First-principles data

According to r²SCAN, a Zn atom (neighbours O at 1.92, 2.07, 2.12 and 2.18 Å; H at 1.97 Å; nearest metal Ga at 3.19 Å; 1.97 Å from the defect) at interstitial H (charge 0; as H on metal; nearest metals Zn at 2.0 Å, Ga at 2.5 Å, Zn at 2.6 Å, Ga at 2.8 Å and Ga at 3.2 Å) in amorphous InGaZnO4 (remark: a learned potential made the glass; the structure isn't a minimum in HSE06; the isotropic part lacks core polarization; this form is never the stable one in HSE06) has a ⁶⁷Zn isotropic hyperfine parameter A$_{iso}$ of -11.5 MHz, a ⁶⁷Zn hyperfine coupling A$_{xx}$ (smallest-magnitude principal value) of -4.8 MHz, a zinc-67 principal hyperfine parameter A of intermediate magnitude of -13.8 MHz and a ⁶⁷Zn HFC tensor principal value of greatest magnitude of -15.9 MHz.